| Crystal | Space group | System | Method | Result |
|---|---|---|---|---|
| Rb2PbCd2Se4 | C2/m, no. 12 | uniaxial [010] strain of +1% | DD-RSH-CAM | calculated smallest direct gap 2.949 eV |
| Hf3C2F | P-3m1, no. 164 | - | DFT (PBEsol) | calculated band gap 0.00 eV |